| crystal | space group | system | method | remark | result |
|---|---|---|---|---|---|
| trigonal CTa2 | P-3m1 | iridium incorporated on the carbon sublattice | optB86b-vdW on r2SCAN geometries | not checked against measurements | solution energy (against bulk Ir and diamond) 6.45 eV |
| solid C8H24B2N2 (SMILES CC(C)(C)[NH+]1[BH2-][NH+](C(C)(C)C)[BH2-]1) | - | molecular solid, SG Pbca, 4 f.u./cell | r2SCAN+rVV10//rev-vdW-DF2 | the same calculation in rev-vdW-DF2 missed its lab check on differences between like compounds | static sublimation energy (no vibrations) 97.3 kJ/mol; sublimation enthalpy at 298 K 93.2 kJ/mol |
| Al(dmap)(CH3)2 adsorbed on Al-terminated Ni2Al3(10-11) | - | dmap: 1-dimethylamino-2-propoxide | rev-vdW-DF2 | this method missed its lab check on binding energies | harmonic free energy of adsorption at 10 Pa (200 °C) -0.15 eV; harmonic free energy of adsorption at 10 Pa (300 °C) 0.14 eV; harmonic free energy of adsorption at 10 Pa (400 °C) 0.43 eV |
| bare Ta(110) | - | etch step SF6(g) → F (on 2 Ta) + 4 F (each on 3 Ta) + SF (on 4 Ta) (SF6 breaking its S-F bond), 1.23 nm² cell | rev-vdW-DF2//r2SCAN+rVV10 | not checked against measurements | activation barrier (from the adsorbed state) 0.02 eV; transition-state energy (relative to the separated reactants) -0.16 eV; reverse barrier 15.06 eV; overall barrier (largest rise from any state to a later one) 0.02 eV |
| amorphous hydrogenated silicon carbide (a-SiC:H) containing 42 at.% hydrogen (Si40C44H60 model) | - | reaction Si-H + CH3OH → Si-OCH3 + H2 of one molecule with one Si-H bond, at one 1.49 Å bond picked for a low transition state, with the attacked Si bonded to 1 H and 3 C, and the leaving H to 1 Si, before the molecule comes | r2SCAN+rVV10 | the glass is a bond-switching model | Bader charge of the attacked Si 2.72 e; Bader charge of the leaving H -0.67 e |
| clean Pt(111) | - | reaction N2H4 → NH2* + NH2* (dissociative adsorption), surface cell area 1.07 nm² | rev-vdW-DF2//r2SCAN+rVV10 | not checked against measurements; its electronic state is in doubt | adsorption energy before reaction (negative if bound) -1.50 eV; reaction energy (from the separated reactants to the product, at the best site found) -1.79 eV |
| pre-reactive complex for the protonolysis reaction AlFI2 + HI → AlI3 + HF in the gas phase | - | spin multiplicity 1 | ωB97X-D3(BJ) | - | entropy at 298 K and 1 bar relative to the separated reactants -122.9 J/(mol K); total Hirshfeld charge on the first reactant's atoms -0.30 e |
| short-circuited Pt(111)/wurtzite AlN(0001)/Pt(111) capacitor | - | 8 cation planes thick, fcc Pt strained to fit the film, single domain, with 1/3 F added for each outermost cation at its top interface, polarized away from the top interface | LDA on r2SCAN+rVV10 geometries | not checked against measurements; an interface reacted; an electrode reconstructed in the reference capacitor | shift of the top interface's electron barrier from the stoichiometric interface's -0.40 eV |